Computed values

According to harmonic transition-state theory on RPBE//rev-vdW-DF2, the reaction Ru(Me-amd)2(CO)2* → Ru(CH3NC(CH3)NCH2)(Me-amd)(CO)2* + H* on Ru(0001) precovered with 1.9 Me-amd per nm² (1.59 nm² cell, Me-amd: N,N'-dimethylacetamidinate) (remark: may be too fast, as any rise to the separated fragments isn't counted) has a log10 of the reactive sticking probability at 300 °C, assuming no blocking by the layer of -32.9. At the harmonic transition-state theory on rev-vdW-DF2 level, the reaction Mo((CH3)3CN)2Cl2* → Mo((CH3)3CN)Cl2* + (CH3)3CN* on Mo(110) precovered with 11.4 Si per nm² (1.75 nm² cell) (remark: this method missed its lab check on clean surfaces' barriers; the barrier may be too high, as the path starts above the reactants' lowest state; the surface itself rearranges; may be too fast, as any rise to the separated fragments isn't counted) shows a reactive sticking coefficient at 300 °C (log10) of 0.0.